Simulation summary

EAM (force field) predicts that W$_2$TaTi (#35) has a K$_0$ of 204 GPa.

PET-MAD-S 1.6 (machine-learned potential) predicts that BiCu$_4$P$_3$S$_4$ (#6) has a K$_0$ of 72 GPa.

GFN1-xTB (tight binding) predicts that AgCuI$_2$ (#115) has a K$_0$ of 47 GPa.

PET-OMat-S (machine-learned potential) gives WHfLiNaO$_6$ (#146) a K$_0$ of 110 GPa.

DFT (PBEsol) gives GaAl$_5$N$_6$ (#157) a K$_0$ of 200 GPa.

SevenNet-0 (machine-learned potential) gives CaAlBSnO$_6$ (#146) (remark: doubtful: the cell is unstable against strain in DFT) a K$_0$ of 95 GPa.

PET-OMat-S (machine-learned potential) predicts that PdIr (#123) has a K$_0$ of 250 GPa.

PET-OMat-S (machine-learned potential) gives Co$_6$MgSi$_5$Ge (#187) a K$_0$ of 177 GPa.

PET-OMat-S+D3(BJ) (machine-learned potential) predicts that InCuSTe (#24) has a K$_0$ of 59 GPa.

In the lab, AgMg (Pm-3m) shows a bulk modulus of 66.2 GPa (beta', single crystal, 250 K, from single-crystal elastic constants). PET-MAD-S 1.6 (machine-learned potential) gives β′-AgMg a K$_0$ of 65 GPa.

MACE-MPA-0 (machine-learned potential) gives Co3Ni2Si10 (C2/m) a K$_0$ of 189 GPa.

MACE-MPA-0 (machine-learned potential) predicts that InGa4As3Sb2 (Cm) has a K$_0$ of 51 GPa.

Measurements on HfC (Fm-3m) find a bulk modulus of 241 GPa (298 K). r2SCAN meta-GGA gives NaCl-type HfC a K$_0$ of 246 GPa.

PET-OMAD-S (machine-learned potential) predicts that Zr2GaBi (Amm2) has a K$_0$ of 100 GPa.

SevenNet-0 (machine-learned potential) predicts that ordered Cu$_2$Si$_{0.5}$Ge$_{0.5}$O$_4$ (#119) has a K$_0$ of 77 GPa.

SevenNet-0 (machine-learned potential) gives ReLi$_2$Na$_3$O$_6$ (#5) a K$_0$ of 61 GPa.

PET-OMat-S (machine-learned potential) gives Mo$_3$NbTa (#160) a K$_0$ of 225 GPa.

PET-OMat-S (machine-learned potential) predicts that PtSn$_3$Se$_7$S (#8) has a K$_0$ of 31 GPa.

MACE-MPA-0+D3(BJ) (machine-learned potential) predicts that ordered Mg$_{0.8}$Zn$_{0.2}$O (#12) has a K$_0$ of 162 GPa.

PET-OMat-S (machine-learned potential) gives Fe$_8$W$_3$Ti (#156) a K$_0$ of 176 GPa.

DFT (PBEsol) predicts that PdFe (#194) has a K$_0$ of 190 GPa.

r2SCAN meta-GGA gives Nb$_2$YLaO$_8$ (#5) a K$_0$ of 132 GPa.

PET-OMat-S (machine-learned potential) gives Pb10S8TeSe (P-1) a K$_0$ of 47 GPa.

DFT-LDA gives ordered In$_{0.4}$Ga$_{0.2}$Al$_{0.4}$Sb (#8) a K$_0$ of 52 GPa.

SevenNet-l3i5 (machine-learned potential) gives CdZn$_3$Mg$_2$O$_6$ (#8) a K$_0$ of 117 GPa.

When TiSrO3 (Pm-3m) is measured, the bulk modulus is 174 GPa (perovskite, isotropic aggregate). rigid-ion Morse (force field) gives cubic TiSrO$_3$ a K$_0$ of 169 GPa.

MACE-MPA-0 (machine-learned potential) predicts that SnC$_3$Si$_{20}$ (#156) has a K$_0$ of 80 GPa.

PET-OMat-S+D3(BJ) (machine-learned potential) gives ordered In$_{0.5}$Ga$_{0.5}$S$_{0.25}$Se$_{0.75}$ (#156) a K$_0$ of 30 GPa.

EAM (force field) predicts that Ni$_6$PtFe (#225) has a K$_0$ of 195 GPa.

DFT (PBE) gives Cu$_3$Fe (#123) a K$_0$ of 143 GPa.

DFT (PBEsol) predicts that cubic BaZrO3 (Pm-3m) has a K$_0$ of 161 GPa.

MACE-MPA-0 (machine-learned potential) predicts that NbAsBr (Cm) (remark: doubtful: it relaxed to a cell whose proportions differ from the given one's by over 8%) has a K$_0$ of 34 GPa.